DFT results

the reaction CH3N(CH)CH2CN(CH3)CH3* → CH3N(CH)CH2CN(CH2)CH3* + H* on Co(0001)
functional: optB88-vdW//rev-vdW-DF2
remark: not checked against measurements
ΔrE for separately adsorbed species: 0.13 eV

HCO adsorbed on Si-terminated PtSi(011) (axes b < a < c)
functional: rev-vdW-DF2
sum of net atomic Bader charges over the adsorbate: -1.38 e
ΔΦ upon adsorption (1 adsorbate per 1.58 nm²): -0.03 eV
largest harmonic frequency of the adsorbed species: 3024 cm-1

OH- and NH-terminated β-Si3N4(0001) (6.0 OH/nm², 6.0 NH/nm²), reaction C4H12NSi* + H2 → C4H13NSi + H* at a full inhibitor layer of bis(dimethylamino)dimethylsilane (bound by SiMe2(NMe2)2 + H* → SiC4H12N* + C2H7N; 2.0 per nm²), 1.50 nm² cell, gas at 10 Pa
functional: transition-state theory on optB88-vdW//r2SCAN+rVV10
remark: r2SCAN+rVV10 missed its lab check on layers' densities and losses; the slab has a lower form
Arrhenius parameter Ea for the rate constant from the adsorbed state at 250 °C: 2.61 eV
lg(k/s⁻¹) for the reaction starting from the adsorbed state, 250 °C: -16.4
log10 of the back-reaction rate constant in s⁻¹ at 250 °C: -1.5
Arrhenius activation energy for desorption of the gaseous product at 250 °C: 0.64 eV
log10 k_des (k_des in s⁻¹) for the gaseous product at 250 °C: 10.6
lg of the reactive collision probability at the surface at 250 °C: -27.5

added Mo atom in a-In2O3, charge +6, mean over cells' lowest sites
functional: DFT (r2SCAN)
remark: a learned potential made the glass
atoms-in-molecules (AIM) charge on Mo: 2.81 e
spin moment of the whole cell (N↑ − N↓): 0 Bohr magnetons